At the r²SCAN ΔSCF on HSE06 geometries level, an Al atom (bonded to 4 O at 1.71 to 1.85 Å; 4.4 Å into the amorphous Al2O3 from the interface) in a stack of Al2O3 on indium-terminated (001) InAs (remark: atoms' shifts narrowly missed their lab check; one small model of the interface; the frozen core made Al's shifts 12% off in test molecules) shows an Al 2p core-electron binding energy shift (ΔCEBE), with the a-Al2O3 interior average set to zero of 0.39 eV.
At the HSE06 + Boltzmann transport with a constant mean free path level, La2Sn5 (space group Cmmm, No. 65) (geometry optimized at the r²SCAN level, axis convention a < c < b) (remark: the same calculation in r2SCAN missed its lab check; a component's sign depends on the scattering that is assumed; so anisotropic that a polycrystal's value can lie far from the mean) shows an ordinary RH at 295 K (H ∥ a, low-field limit, negative if electron-like) of 5.18 ×10⁻¹⁰ m³/C, an ordinary low-field Hall coefficient RH for B ∥ b at 295 K (negative for electrons) of -2.94 ×10⁻¹⁰ m³/C, a normal Hall coefficient at 295 K in a weak magnetic field parallel to c (negative for n-type conduction) of 11.0 ×10⁻¹⁰ m³/C and an ordinary Hall coefficient R0 in the weak-field limit at 295 K, averaged over directions (negative for electron-like carriers) of 4.43 ×10⁻¹⁰ m³/C.